First-principles data

With rev-vdW-DF2, we obtain for the reaction ScI* + H* → Sc* + HI* on Sc/Si-terminated ScSi(010) (axes c < a < b) (remark: this method missed its lab check; a lower minimum lies just before the saddle; the saddle is mainly another motion than the bond's breaking) an energy barrier measured from the isolated adsorbed reactants of 2.80 eV.
Calculations on Ti on Hf's site next to a vacancy of O in monoclinic HfO2 (P21/c) (on the O site with 3 Hf neighbours at a mean 2.08 Å, net spin 2 μB at charge 0 and 1 μB at charge -1, in a metastable form at charge -1) with DD-r2SCAN yield an offset ΔQ of the potential energy curve minima for charge states 0 and -1 of 3.11 amu^½ Å and a maximum displacement of any atom between the q = 0 and q = -1 geometries of 0.17 Å.